Computed values

Calculations on Rb2ZnF6 in No. 225 with DFT (PBEsol) yield a longitudinal speed of sound in a polycrystal of 2.653 km/s, a transverse speed of sound in a polycrystal of 1.287 km/s and an elastic Debye temperature of 168.5 K.
With DFT (PBEsol), we obtain for MnFe2Ni3 in No. 10 a longitudinal speed of sound in a polycrystal of 5.939 km/s, a transverse speed of sound in a polycrystal of 3.397 km/s and an elastic Debye temperature of 509.0 K.
With DFT (PBEsol), we obtain for Ta5W3N8 in No. 12 a longitudinal speed of sound in a polycrystal of 6.404 km/s, a transverse speed of sound in a polycrystal of 3.595 km/s and an elastic Debye temperature of 547.0 K.
With DFT (PBEsol), we obtain for NiAl7 in No. 225 a longitudinal speed of sound in a polycrystal of 7.173 km/s, a transverse speed of sound in a polycrystal of 4.024 km/s and an elastic Debye temperature of 541.4 K.